DFT results

Cu6ZnSi [P-6m2]
functional: WC
density of states within about 0.2 eV of the Fermi level: 0.295 states/eV per atom